The (001) surface of TaRh in P2/m (18.1 Å film) was studied in r2SCAN, where its near-Fermi-level density of states (DOS, window half-width ≈ 0.2 eV) equals 0.866 states/eV per atom.
Within vdW-DF2, the (010) surface of Sc3AsSe2 in C2/m (17.2 Å film) is found to have a near-Fermi-level density of states (DOS, window half-width ≈ 0.2 eV) of 0.640 states/eV per atom.
the (0 1 0) monoclinic Bi3SbTe2 surface in C2/c, monoclinic (20.9-Å-thick slab) was studied in BEEF-vdW, where its near-Fermi-level density of states (DOS, window half-width ≈ 0.2 eV) equals 0.544 states/eV per atom.
Within HSE06, the (101) surface of Sc5PtAu4 in P4/mmm (9.9 Å film) is found to have a near-Fermi-level density of states (DOS, window half-width ≈ 0.2 eV) of 0.412 states/eV per atom.